DFT results

1. K2AgMnBr6 in C2/m, spins ferromagnetic: HSE theoretical band gap 0.00 eV
2. AgCo₄WNb₂ in #47: r²SCAN density of states within about 0.2 eV of the Fermi level 0.846 states/eV per atom
3. Co₂RhTa in #123: GGA-PBEsol elastic Debye temperature 482.7 K
4. Hg5STe4 in Imm2, +3% biaxial strain in the (010) plane: GAM theoretical band gap 0.00 eV
5. Au₂CoMg₃ in #123: PET-OMat-S (machine-learned potential) lowest optical phonon at the zone centre (negative if imaginary) 57.57 cm⁻¹
6. C4H4TlI3N2 in P-1: rVV10 (remark: without LO-TO splitting) highest zone-center phonon frequency 3106 cm⁻¹
7. Mn₂KH₇ in #65: LDA net magnetic moment 0.60 μB per atom
8. RuCo₂TiSi₅ in #156: PET-OMat-S (machine-learned potential) (remark: doubtful: it relaxed to a cell whose proportions differ from the given one's by over 8%) bulk modulus 154 GPa